Computed values

[revPBE] ordered Na0.5Li0.5Ti2O3 in P-3m1, 1 + 1 superlattice (remark: doubtful: the average over energy may be far from the value at the Fermi level itself, and can even change the other way): density of states within about 0.4 eV of the Fermi energy = 0.348 states/eV per atom
[DFT (PBEsol)] Co2MnNiY2 in Pmma, 1 + 1 superlattice: density of states within about 0.4 eV of the Fermi energy = 1.088 states/eV per atom, spin polarization near E_F = -12.83 %, maximum atom-resolved spin moment = 2.112 μ_B
[DFT (PBEsol)] PdPtGeSi in Pm, 1 + 1 superlattice: density of states within about 0.4 eV of the Fermi energy = 0.259 states/eV per atom
[DFT (PBE)] Co6AgIr in P-6m2, 1 + 1 superlattice: density of states within about 0.4 eV of the Fermi energy = 1.082 states/eV per atom, spin polarization near E_F = -47.90 %, maximum atom-resolved spin moment = 1.734 μ_B
[DFT (PBE)] Hf2NbNiSi4 in Pm: density of states within about 0.4 eV of the Fermi energy = 0.440 states/eV per atom
[DFT (PBE)] In3NPSb in P3m1: density of states within about 0.4 eV of the Fermi energy = 0.213 states/eV per atom
[DFT (r2SCAN)] PdFePtNi in Pmmm: density of states within about 0.4 eV of the Fermi energy = 0.576 states/eV per atom, spin polarization near E_F = -56.47 %, maximum atom-resolved spin moment = 3.612 μ_B
[DFT (LDA)] TaNbC2 in P321: density of states within about 0.4 eV of the Fermi energy = 0.572 states/eV per atom
[DFT (r2SCAN)] ordered NiSi0.25Ge0.75 in Pm: density of states within about 0.4 eV of the Fermi energy = 0.288 states/eV per atom
[DFT (r2SCAN)] ordered MnSTe0.5Se0.5 in Pm, 1 + 1 superlattice: density of states within about 0.4 eV of the Fermi energy = 0.310 states/eV per atom, spin polarization near E_F = 50.68 %, maximum atom-resolved spin moment = 3.200 μ_B
[DFT (PBE)] CNTa2 in P-6m2, 4 + 4 superlattice: density of states within about 0.4 eV of the Fermi energy = 0.474 states/eV per atom
[DFT (PBE)] Co4Cu3Ni in P2: density of states within about 0.4 eV of the Fermi energy = 1.059 states/eV per atom, spin polarization near E_F = -67.93 %, maximum atom-resolved spin moment = 1.705 μ_B
[WC] AsMn in Pnma: density of states within about 0.4 eV of the Fermi energy = 0.629 states/eV per atom, spin polarization near E_F = -36.81 %, maximum atom-resolved spin moment = 1.728 μ_B [lab value: AsMn (NiAs type, P63/mmc): ordered moment = 3.4 μB (for Mn)]
[DFT (LDA)] NbMoCSi in P3m1: density of states within about 0.4 eV of the Fermi energy = 0.618 states/eV per atom
[DFT (r2SCAN)] HfZrTi2Si4 in Pm, 1 + 1 superlattice: density of states within about 0.4 eV of the Fermi energy = 0.339 states/eV per atom
[DFT (PBE)] HfO4W in Cmmm: density of states within about 0.4 eV of the Fermi energy = 0.638 states/eV per atom
[DFT (PBEsol)] LiSc in P4/nmm, 4 + 4 superlattice: density of states within about 0.4 eV of the Fermi energy = 1.231 states/eV per atom
[DFT (LDA)] Be2CoFe2NiSi2 in P-4m2, 2 + 2 superlattice: density of states within about 0.4 eV of the Fermi energy = 0.403 states/eV per atom
[DFT (PBEsol)] ordered Hf0.5Zr0.5H2 in R-3m: density of states within about 0.4 eV of the Fermi energy = 0.291 states/eV per atom
[WC] MoN2Zr in P-6m2: density of states within about 0.4 eV of the Fermi energy = 0.293 states/eV per atom
[SCAN] Ga2NPV4 in P-3m1, 1 + 1 superlattice: density of states within about 0.4 eV of the Fermi energy = 0.710 states/eV per atom
[r2SCAN+rVV10] ordered LaPtSi0.5Ge0.5 in Imm2, 1 + 1 superlattice: density of states within about 0.4 eV of the Fermi energy = 0.597 states/eV per atom
[DFT (PBEsol)] AgAuCu2Sn2 in I4mm, 1 + 1 superlattice: density of states within about 0.4 eV of the Fermi energy = 0.323 states/eV per atom
[DFT (PBEsol)] CPb2Sn in P3m1: density of states within about 0.4 eV of the Fermi energy = 0.494 states/eV per atom
[DFT (r2SCAN)] TiRu2Al in P4/mmm (remark: doubtful: the average over energy may be far from the value at the Fermi level itself, and can even change the other way): density of states within about 0.4 eV of the Fermi energy = 0.532 states/eV per atom
[DFT (r2SCAN)] Ge4Ni2PtRu in Pm: density of states within about 0.4 eV of the Fermi energy = 0.315 states/eV per atom
[DFT (PBEsol)] CoFeMnNi in Pmmm, 2 + 2 superlattice: density of states within about 0.4 eV of the Fermi energy = 1.193 states/eV per atom, spin polarization near E_F = -20.08 %, maximum atom-resolved spin moment = 2.893 μ_B
[DFT (PBE)] CHfN2Nb2 in I4/mmm: density of states within about 0.4 eV of the Fermi energy = 0.426 states/eV per atom
[optB88-vdW] HfZr2MoN4 in Cm: density of states within about 0.4 eV of the Fermi energy = 0.481 states/eV per atom
[DFT (r2SCAN)] Al2HfSb2V in F222: density of states within about 0.4 eV of the Fermi energy = 0.447 states/eV per atom
[DFT (PBEsol)] PdPtSi2 in Pmn2_1, 2 + 2 superlattice (remark: doubtful: differences from other cells or methods may come from unequal k-meshes, smearings or other settings): density of states within about 0.4 eV of the Fermi energy = 0.252 states/eV per atom
[optB86b-vdW] ordered Hf0.5Ti0.5Si in Cmmm: density of states within about 0.4 eV of the Fermi energy = 0.572 states/eV per atom